Computed values

compound, space group, system, theory, remark, electron band mass [m_e]
orthorhombic ordered Cs0.5Rb0.5CuO2, "Amm2, No. 38", -, PBEsol, -, 1.46
monoclinic BiSb3Se2Te4, "Cm, No. 8", -, r2SCAN+D4, doubtful: the gap is so narrow that the bands may be inverted, 0.12
rhombohedral ordered Ga0.8Al0.2P0.8As0.2, "R3m, No. 160", -, PBEsol, -, 0.37
monoclinic ordered Mg0.25Zn0.25Cd0.5O, "Pm, No. 6", -, mBJ, -, 0.35
trigonal Sr3Si6N2O12, "P-3, No. 147", -, r2SCAN, -, 0.49
triclinic Zn2CdSSe2, "P1, No. 1", -, r2SCAN, -, 0.14
CdZnSnGeO6, R3, -, PBEsol, -, 0.19
rhombohedral ScAlO3, "R3c, No. 161", -, LDA, doubtful, 2.72
rhombohedral GeBiSbTe4, "R3m, No. 160", -, LDA, doubtful: the gap is so narrow that the bands may be inverted, 0.12
SnHfGeSiO8, P2, -, LDA, -, 0.31
monoclinic In2GaAl3P6, "Cm, No. 8", -, PBEsol, doubtful, 0.33
monoclinic SnPtS4, "C2/m, No. 12", -, LDA, -, 0.92
Ge2ZrTiO6, I4mm, -, PBE, -, 0.45
HfZrTi2O8, Imm2, -, GLLB-SC, -, 1.64
triclinic ordered Al0.25In0.75P0.5As0.5, "P1, No. 1", -, RPBE, -, 0.06
trigonal Cd6S3TeSe2, "P31m, No. 157", -, r2SCAN, -, 0.12
HfSSe, Cm, "sheet, 2 layers", r2SCAN, doubtful, 0.41
In2Al2As2PSb, Amm2, -, PBEsol, doubtful: the gap is so narrow that the bands may be inverted, 0.05
rhombohedral ordered AlIn0.5Ga0.5O3, "R3, No. 146", -, PBEsol, -, 0.31
beta-Li2SO4, -, -, r2SCAN+rVV10, -, 0.64
monoclinic TiSiN2O, "Cc, No. 9", -, PBEsol, doubtful, 4.54
orthorhombic ordered Mg0.375Cd0.25Zn0.375S, "Cmm2, No. 35", -, TPSS, -, 0.21
monoclinic Al5InSbAs4P, "Cm, No. 8", -, PBEsol, -, 0.15
rhombohedral YGaAl2O6, "R32, No. 155", -, PBEsol, -, 0.36